First-principles data

| compound | case | theory | remark | energy relative to the start at s = 0.31 Å [meV per 5-atom cell] | energy relative to the start at s = 0.54 Å [meV per 5-atom cell] | energy relative to the start at s = 0.82 Å [meV per 5-atom cell] | energy relative to the start at s = 1.1 Å [meV per 5-atom cell] | energy relative to the start at s = 1.4 Å [meV per 5-atom cell] | energy relative to the start at s = 1.61 Å [meV per 5-atom cell] |
|---|---|---|---|---|---|---|---|---|---|
| Ga₂S₂Se monolayer, α-In₂Se₃ structure, sulfur-gallium-selenium-gallium-sulfur from the bottom | fixed-cell uniform switching, beginning with the fourfold-coordinated metal underneath and the sixfold-coordinated one on top, s the path length in the coordinates of every atom | r²SCAN+rVV10 | not checked against measurements | 6.5 | 17.0 | 36.5 | 55.5 | 67.6 | 70.4 |